First-principles data

Q: What does r2SCAN + transition-state theory with a kT/h prefactor give for a C dangling bond (backed by three Si) near the interface of SiO2 on the polar faces of 4H-SiC (0.8 Å into the 4H-SiC from interface 2, the C face, (000-1), of 4H-SiC against SiO2, total charge 0, reaction: C-H + HCl → C-Cl + H2) (remark: one path at one site in one model; not checked against measurements)?
A: The log₁₀ of the forward reaction rate (s⁻¹) including zero-point energy at 125 °C is -64.5, the log₁₀ of the forward reaction rate (s⁻¹) including zero-point energy at 400 °C is -32.6, the decadic logarithm of the ZPVE-corrected rate constant of the reverse reaction in s⁻¹ at 125 °C is -36.0 and the decadic logarithm of the ZPVE-corrected rate constant of the reverse reaction in s⁻¹ at 400 °C is -15.8.

Q: What does r2SCAN + transition-state theory with a kT/h prefactor give for a regular Si-Si bond near the Si(001)/SiO2 interface (nitrided SiO2) (1.2 Å into the Si from interface 1, total charge 0, reaction: Si-Si + NH3 → Si-NH2 + H-Si) (remark: one path at one site in one model; not checked against measurements)?
A: The log₁₀ of the forward reaction rate (s⁻¹) including zero-point energy at 125 °C is -11.1, the log₁₀ of the forward reaction rate (s⁻¹) including zero-point energy at 400 °C is -1.1, the decadic logarithm of the ZPVE-corrected rate constant of the reverse reaction in s⁻¹ at 125 °C is -4.1 and the decadic logarithm of the ZPVE-corrected rate constant of the reverse reaction in s⁻¹ at 400 °C is 3.1.

Task: estimate the HISS + transition-state theory with a kT/h prefactor result for Si dangling bond back-bonded to two Si and one O near the HfSiO4/Si(001) interface (0.6 Å into the Si from interface 2, the lower (001) face of Si against HfSiO4, total charge 0, reaction: Si-H → bare Si + H in a nearby bond) (remark: one path at one site in one model; the same calculation in HSE06 missed its lab check).
Answer: log₁₀ of the forward reaction rate (s⁻¹) including zero-point energy at 125 °C -24.4 and log₁₀ of the forward reaction rate (s⁻¹) including zero-point energy at 400 °C -8.9

Q: What does HSE06 + transition-state theory with a kT/h prefactor give for a Ga dangling-bond centre with two As and one O neighbours near the interface of Al2O3 and cation-terminated In0.5Ga0.5As(001) (0.5 Å into the In0.5Ga0.5As from interface 1, the upper cation-terminated (001) face of In0.5Ga0.5As against Al2O3, total charge -1, reaction: Ga-H + H in a bond of the channel → bare Ga + H2) (remark: one path at one site in one model; the bonds that change differ from those named; not checked against measurements)?
A: The log₁₀ of the forward reaction rate (s⁻¹) including zero-point energy at 125 °C is 6.6, the log₁₀ of the forward reaction rate (s⁻¹) including zero-point energy at 400 °C is 9.4, the decadic logarithm of the ZPVE-corrected rate constant of the reverse reaction in s⁻¹ at 125 °C is 8.7 and the decadic logarithm of the ZPVE-corrected rate constant of the reverse reaction in s⁻¹ at 400 °C is 10.6.

Q: What does LC-ωPBE + transition-state theory with a kT/h prefactor give for a Si dangling bond (backed by three Si, a centre of the Pb family) near the interface of SiO2/Si0.75Ge0.25(110) interface with the Si0.75Ge0.25 strained to Si (0.7 Å into the Si0.75Ge0.25 from interface 2, total charge 0, reaction: Si• + H2 → Si-H + H) (remark: one path at one site in one model; the released atom ends up bonded, not free; the same calculation in HSE06 missed its lab check)?
A: The log₁₀ of the forward reaction rate (s⁻¹) including zero-point energy at 125 °C is 1.1, the log₁₀ of the forward reaction rate (s⁻¹) including zero-point energy at 400 °C is 6.2, the decadic logarithm of the ZPVE-corrected rate constant of the reverse reaction in s⁻¹ at 125 °C is 8.0 and the decadic logarithm of the ZPVE-corrected rate constant of the reverse reaction in s⁻¹ at 400 °C is 10.2.

Task: estimate the RPBE + transition-state theory with a kT/h prefactor result for Si dangling bond back-bonded to two N and one O near the Si2N2O/Si(001) interface (3.5 Å into the amorphous Si2N2O from interface 1, total charge 0, reaction: Si-H + HF → Si-F + H2) (remark: one path at one site in one model; not checked against measurements).
Answer: log₁₀ of the forward reaction rate (s⁻¹) including zero-point energy at 125 °C -2.3 and log₁₀ of the forward reaction rate (s⁻¹) including zero-point energy at 400 °C 4.2

Q: What does RPBE + transition-state theory with a kT/h prefactor give for a vacant O site near the boundary between HfO2/SiO2 and a Si0.75Ge0.25(001) layer constrained to the in-plane Si lattice constant (0.7 Å into the amorphous SiO2 from interface 1, the upper (001) face of Si0.75Ge0.25 against SiO2, total charge 0, reaction: Si-Si + H2 → Si-H + H-Si) (remark: one path at one site in one model; the reactants have a lower arrangement; not checked against measurements)?
A: The log₁₀ of the forward reaction rate (s⁻¹) including zero-point energy at 125 °C is 0.0 and the log₁₀ of the forward reaction rate (s⁻¹) including zero-point energy at 400 °C is 5.5.

Task: estimate the HISS + transition-state theory with a kT/h prefactor result for V_O near the a-Al2O3/a-InGa3Zn2O8 interface (2.6 Å into the amorphous InGa3Zn2O8 from interface 1, total charge +1, reaction: H in the O vacancy → the vacancy + H on a nearby anion) (remark: one path at one site in one model; not checked against measurements).
Answer: log₁₀ of the forward reaction rate (s⁻¹) including zero-point energy at 125 °C -0.9 and log₁₀ of the forward reaction rate (s⁻¹) including zero-point energy at 400 °C 4.9